Computed values

HSE06+D3 gives BiSeBr [P63mc] a bulk modulus of 16 GPa.
PET-MAD-S 1.6 (machine-learned potential) gives monoclinic TaNbAsN [Cm] a bulk modulus of 216 GPa.
SevenNet-0 (machine-learned potential) gives MnRu2PtNi4 [P4/mmm] (on the lattice of MnCo2PtNi4) a bulk modulus of 321 GPa.
PET-MAD-S 1.6 (machine-learned potential) predicts that Mg3Zn3S2Se4 [P3m1] has a bulk modulus of 57 GPa.
PBEsol gives orthorhombic NbMo2Ge2Si4 [Fmm2] a bulk modulus of 193 GPa.
optB88-vdW predicts that MnP-type PdSi [Pnma] has a bulk modulus of 136 GPa.
MACE-MPA-0 (machine-learned potential) predicts that rhombohedral MgHf2N [R3m] has a bulk modulus of 106 GPa.
PBEsol predicts that orthorhombic Lu2ZnNi2 [Immm] has a bulk modulus of 108 GPa.
PBEsol gives tetragonal MgY3Ga2 [P4/mmm] a bulk modulus of 60 GPa.
rVV10 gives rhombohedral ZrTeFI [R3m] (at the lattice parameters of ZrTeHI) a bulk modulus of 62 GPa.
PET-OMat-S (machine-learned potential) gives Yb2O2Se [P-3m1] (at 3 GPa) a bulk modulus of 133 GPa.
r2SCAN gives rhombohedral Ba2PtNi3 [R-3m] a bulk modulus of 86 GPa.
PBEsol predicts that HfCo3 [Pm-3m] has a bulk modulus of 203 GPa.
PET-OMat-S (machine-learned potential) predicts that monoclinic NaSnH [P21/m] has a bulk modulus of 18 GPa.
AM05 predicts that tetragonal hafnium germanate (HfGeO4) [I-4m2] has a bulk modulus of 189 GPa. As measured, HfGeO4 (I41/a) has a bulk modulus of 242 GPa.
PET-OMat-S (machine-learned potential) gives orthorhombic Hf4CoCu3 [Pmm2] a bulk modulus of 131 GPa.